compound  symmetry  case  method  remark  mean density of states in a window of roughly ±0.4 eV centred on E$_{F}$ [states/eV per atom]
MgV$_{4}$GaC$_{2}$  P$\bar{6}$m2  neutral Ga-on-Mg antisite (Ga$_{Mg}$), periodic cell with 32 atoms  DFT-HSE06  -  0.413
Rb$_{2}$WClBr$_{5}$  I4mm  -  LAK  -  0.809
Ta$_{6}$RhPt$_{5}$  Immm  neutral Pt-on-Ta antisite (Pt$_{Ta}$) (next to 6 Pt, 2 Rh and 4 Ta), periodic cell with 36 atoms  DFT-PBEsol  -  0.602
CoNiPtSi3  Pm, #6  -  DFT-HSE06  -  0.160
CaNi$_{4}$Sn$_{2}$  I4/mcm  Pt substituting for Ni (Pt$_{Ni}$), 1 out of 16  DFT-r2SCAN  -  0.626
Ca$_{2}$IrB  R3m  Al substituting for B (Al$_{B}$), 1 out of 13  DFT-PBEsol  -  0.575
ScPt5P  P4/mmm  -  DFT (LDA)  -  0.237
Cu$_{2}$CdGeSe$_{2}$Te$_{2}$  Fmm2  Bi substituting for Te (Bi$_{Te}$), 1 out of 8  DFT-HSE06  doubtful: a missing or small moment may come from starting with too little spin, or none  0.096
YHfB$_{4}$  P$\bar{3}$m1  -  HSE03  -  0.198
RuRhZnSn  F$\bar{4}$3m  Ga substituting for Zn (Ga$_{Zn}$), 1 out of 8  r²SCAN+D3(BJ)  -  0.287
CaAg2GeSi  I4mm  -  DFT-r2SCAN  -  0.297
V$_{2}$NiCu  P4/mmm  -  DFT-r2SCAN  -  0.976